- AlBiTeO6 [P-31c], temperature: 300: r²SCAN c-axis lattice thermal conductivity at 300 K from the Boltzmann transport equation with r2SCAN 5.13 W/m·K
- SnZrTe4 [Cmc21]: r2SCAN+rVV10 c-axis lattice thermal conductivity at 300 K from the Boltzmann transport equation with r2SCAN 2.00 W/m·K, phonon mean free path at 50% cumulative lattice thermal conductivity at 300 K (BTE, r2SCAN) 45.8 nm, four-phonon contribution to the total scattering rate of heat-carrying phonons at 300 K (BTE, r2SCAN) 5.4 %
- Co2ZnO4 [Fd-3m], temperature: 300: r²SCAN c-axis lattice thermal conductivity at 300 K from the Boltzmann transport equation with r2SCAN 57.78 W/m·K
- Cd3MgS4 [I-42m], temperature: 300: r²SCAN c-axis lattice thermal conductivity at 300 K from the Boltzmann transport equation with r2SCAN 7.94 W/m·K
- ZnMgTe2 [I-42d], temperature: 300: r2SCAN+rVV10 c-axis lattice thermal conductivity at 300 K from the Boltzmann transport equation with r2SCAN 11.84 W/m·K
- GaScO3 [C2/m], temperature: 300: r²SCAN c-axis lattice thermal conductivity at 300 K from the Boltzmann transport equation with r2SCAN 18.29 W/m·K, relative increase in r²SCAN κ_lat at T = 300 K on removing phonon-isotope scattering 1.01 %
- BeCdSe2 [I-42d], temperature: 300: r²SCAN c-axis lattice thermal conductivity at 300 K from the Boltzmann transport equation with r2SCAN 6.27 W/m·K
- Nb2CaO4 [Pbcm], temperature: 300: r²SCAN c-axis lattice thermal conductivity at 300 K from the Boltzmann transport equation with r2SCAN 4.96 W/m·K
- Nb3InO9 [Cc], temperature: 300: r²SCAN c-axis lattice thermal conductivity at 300 K from the Boltzmann transport equation with r2SCAN 4.64 W/m·K
- PtRb2O2 [Immm], temperature: 300: r²SCAN c-axis lattice thermal conductivity at 300 K from the Boltzmann transport equation with r2SCAN 1.43 W/m·K
- MgAl2GeN4 [Pmn21], temperature: 300: r²SCAN c-axis lattice thermal conductivity at 300 K from the Boltzmann transport equation with r2SCAN 92.45 W/m·K
- zinc-blende CdSe, temperature: 300: r2SCAN+rVV10 c-axis lattice thermal conductivity at 300 K from the Boltzmann transport equation with r2SCAN 7.10 W/m·K [experiment: CdSe (hexagonal, point group 6mm, P63mc): thermal conductivity 6.9 W/(m K) (single crystal, along c, 293 K)]
- ilmenite-type MgGeO3 [R-3], temperature: 300: r²SCAN c-axis lattice thermal conductivity at 300 K from the Boltzmann transport equation with r2SCAN 14.64 W/m·K
- orthorhombic SiSe2, temperature: 300, grain: 1: r2SCAN+rVV10 c-axis lattice thermal conductivity at 300 K from the Boltzmann transport equation with r2SCAN 15.07 W/m·K
- Zn2SiTe4 [I-4], temperature: 300: r2SCAN+rVV10 c-axis lattice thermal conductivity at 300 K from the Boltzmann transport equation with r2SCAN 4.06 W/m·K
- Cd2SeS [R3m], temperature: 300: r²SCAN c-axis lattice thermal conductivity at 300 K from the Boltzmann transport equation with r2SCAN 7.64 W/m·K